Simulation summary

Formula & Case & Method & Remark & Result \\
\hline
Ge$_{2}$ON$_{2}$(110) (Cmc2$_{1}$) on ZnS(110) (F-43m) & - & r2SCAN+rVV10 with HSE06 band edges & - & ΔE$_{v}$ (film relative to the substrate) -0.34 eV; ΔE$_{c}$ (film relative to the substrate) 0.71 eV \\
Si0.875Sn0.125/Ge0.96875Sn0.03125 on Si0.25Ge0.75(001) & - & HSE06 + spin-orbit coupling & - & ΔE$_{c}$ (second layer relative to the first layer) 0.401 eV; ΔE$_{v}$ (first layer relative to the second layer) -0.578 eV; calculated bandgap of the first layer 0.768 eV; calculated bandgap of the second layer 0.591 eV \\
Au(001) on top of LiAlO$_{2}$(100) & - & r2SCAN+rVV10 with HSE06 band edges & - & Schottky barrier Φ$_{n}$ 3.19 eV \\
interfacial germanium impurity on silicon lattice sites, Er$_{3}$Si$_{5}$(0001) on Si(111) & 1.3×10¹⁴ atoms/cm² & r2SCAN & an idealized interface; this method failed its lab check & energy change on moving the impurity from bulk silicon to the interface -0.14 eV; segregation energy from bulk Er$_{3}$Si$_{5}$ -0.01 eV; impurity energy in bulk Er$_{3}$Si$_{5}$ relative to bulk silicon -0.13 eV; electron Schottky barrier height shift, doped minus undoped -0.01 eV \\